formula; symmetry; case; theory; result
Ta3Hf2W3; Immm; -; r2SCAN+SOC; electronic density of states near the Fermi level (within about 0.2 eV) 0.959 states/eV per atom
Zn2LaAuTe4; P2/m; -; r2SCAN; mean Zn-site bond distance (CN = 6) 2.967 Å
Ti8CdCu3; C2/m; under uniaxial strain of +2.4% in the [001] direction; PBEsol; mean atomic volume 15.6 Å³ per atom
TaRhAl5; P4/mmm; -; LDA; electronic density of states near the Fermi level (within about 0.2 eV) 0.454 states/eV per atom